First-principles data

[PET-OMat-S+D3(BJ) (machine-learned potential)] TaNa₂RbSe₄ [I4̄2m], Br_Se, 1 in 16: substitution energy = -0.40 eV
[DFT-HSE06] Au₅La [P6/mmm], Zn_Au (6-fold site), 3.33% Zn: electronic density of states near the Fermi level (within about 0.4 eV) = 0.448 states/eV per atom
[BEEF-vdW] (100)-oriented SnCrO₄ surface [I4̄m2], 5.7 Å film: electronic density of states near the Fermi level (within about 0.2 eV) = 0.314 states/eV per atom, near-EF spin polarization = 100 %, maximum site-projected spin moment = 2.249 μB
[HISS] InCd₃ScO₆ [R3m], Zn_In, 1 in 4 (remark: doubtful: this method may have relaxed the cell to another structure than the given one): calculated largest gap near EF = 2.055 eV, maximum site-projected spin moment = 0.315 μB